First-principles data

formula & case & method & remark & reduction of the lattice thermal conductivity at 300 K [%] & added thermal resistivity at 300 K [m K/kW] \\
\hline
4H-SiC & W$_{\mathrm{C}}$, 4H polytype, hexagonal C site, charge state +2, W relaxed off-center, resembling a vacancy-interstitial pair, free-carrier scattering neglected, defect concentration 1×10²⁰ cm⁻³, directionally averaged & PBEsol (partly with r2SCAN force constants) + T-matrix and Boltzmann transport & the same calculation in r2SCAN missed its lab check on dopants that give free carriers; the defect's scattering is probably a little low; from a small supercell, whose images affect the defect strongly & 82 & 10 \\